WC predicts that SnSi5 [I-4m2, no. 119] has a minimum optical phonon frequency ω_min at the Γ point (imaginary modes negative) of 80.28 1/cm.

r2SCAN gives BiNiHf [F-43m, no. 216] (under biaxial strain of -1.5% in the (110) plane) a minimum optical phonon frequency ω_min at the Γ point (imaginary modes negative) of 131.3 1/cm.

r2SCAN predicts that ordered Hg0.4Zn0.6S [R3m, no. 160] (under uniaxial strain of +2% in the [11-20] direction) has a minimum optical phonon frequency ω_min at the Γ point (imaginary modes negative) of 21.76 1/cm.

r2SCAN gives Al2Cs2N2S [C2/m, no. 12] a minimum optical phonon frequency ω_min at the Γ point (imaginary modes negative) of 49.48 1/cm, a direction-averaged optical dielectric constant of 4.498 and a n∞ (orientational average) of 2.121.

PET-OMAD-S (machine-learned potential) predicts that BaPtZnIn [R3m] has a minimum optical phonon frequency ω_min at the Γ point (imaginary modes negative) of 58.21 1/cm.

r2SCAN predicts that AlCdSbS [R3m, no. 160] has a minimum optical phonon frequency ω_min at the Γ point (imaginary modes negative) of 49.19 1/cm.

r2SCAN predicts that NbAs (niobium arsenide) [I4_1md, no. 109] has a minimum optical phonon frequency ω_min at the Γ point (imaginary modes negative) of 148.1 1/cm.

vdW-DF2 gives SnBa3N [Pm-3m, no. 221] a minimum optical phonon frequency ω_min at the Γ point (imaginary modes negative) of 36.93 1/cm.

HSE06 predicts that Y2Ir2Cu [Immm] (-3% uniaxial strain along [010]) has a minimum optical phonon frequency ω_min at the Γ point (imaginary modes negative) of 88.10 1/cm.

PBEsol predicts that PtCaGeSi2 [I4mm, no. 107] has a minimum optical phonon frequency ω_min at the Γ point (imaginary modes negative) of 99.01 1/cm, a basal-plane resistivity due to electron-phonon scattering at room temperature of 23.84 μΩ-cm, a c-axis ρe-ph at room temperature of 32.16 μΩ-cm, an electron-phonon coupling constant λ of 0.473 and an electron mean free path (EMFP) at room temperature of 7.592 nm.

PET-OMat-S (machine-learned potential) gives AlMnSi [Pnma, no. 62] a minimum optical phonon frequency ω_min at the Γ point (imaginary modes negative) of 168.8 1/cm.

r2SCAN+rVV10 predicts that ordered MoS0.25Te1.75 [P3m1, no. 156] (under uniaxial strain of -1% in the [0001] direction) has a minimum optical phonon frequency ω_min at the Γ point (imaginary modes negative) of 17.12 1/cm.

SevenNet-0 (machine-learned potential) gives AlGeP [R3m, no. 160] a minimum optical phonon frequency ω_min at the Γ point (imaginary modes negative) of 65.44 1/cm.

rev-vdW-DF2 predicts that SrGe2Te3 [P-3m1, no. 164] has a minimum optical phonon frequency ω_min at the Γ point (imaginary modes negative) of -57.75 1/cm.

HSE06 predicts that L12 Fe3Ge (under uniaxial strain of -2% in the [111] direction) has a minimum optical phonon frequency ω_min at the Γ point (imaginary modes negative) of 193.8 1/cm.

PET-OMAD-S (machine-learned potential) gives TaLuYAsO8 [I-4m2, no. 119] a minimum optical phonon frequency ω_min at the Γ point (imaginary modes negative) of 74.75 1/cm.

HSE06 predicts that tetragonal lanthanum vanadate [I4_1/amd, no. 141] has a minimum optical phonon frequency ω_min at the Γ point (imaginary modes negative) of 97.44 1/cm.

PBEsol gives Al5Rh4Ir [P4/m, no. 83] a minimum optical phonon frequency ω_min at the Γ point (imaginary modes negative) of 113.2 1/cm, a basal-plane resistivity due to electron-phonon scattering at room temperature of 5.508 μΩ-cm, a c-axis ρe-ph at room temperature of 5.564 μΩ-cm, an electron-phonon coupling constant λ of 0.119 and an electron mean free path (EMFP) at room temperature of 52.23 nm.

r2SCAN+D3(BJ) predicts that MoSSe [Cm, no. 8] (+2.25% biaxial (100) strain at constant perpendicular cell length) has a minimum optical phonon frequency ω_min at the Γ point (imaginary modes negative) of 119.0 1/cm.

PBEsol gives Li2CdSn [F-43m] a minimum optical phonon frequency ω_min at the Γ point (imaginary modes negative) of 126.9 1/cm.

HSE06 predicts that akimotoite (magnesium metasilicate) [R-3, no. 148] (+4.5% [11-20]/[0001] shear strain) has a minimum optical phonon frequency ω_min at the Γ point (imaginary modes negative) of 277.0 1/cm.

r2SCAN+D3(BJ) predicts that SiS (silicon monosulfide) [Cmc2_1, no. 36] (under biaxial strain of +3% in the (010) plane) has a minimum optical phonon frequency ω_min at the Γ point (imaginary modes negative) of 23.89 1/cm.

PBEsol predicts that InRhCuHf [F-43m, no. 216] has a minimum optical phonon frequency ω_min at the Γ point (imaginary modes negative) of 107.4 1/cm, an electron-phonon coupling constant λ of 0.570 and an electron mean free path (EMFP) at room temperature of 3.124 nm.

PBEsol predicts that MgCdBaTe3 [Cmcm, no. 63] has a minimum optical phonon frequency ω_min at the Γ point (imaginary modes negative) of 28.36 1/cm.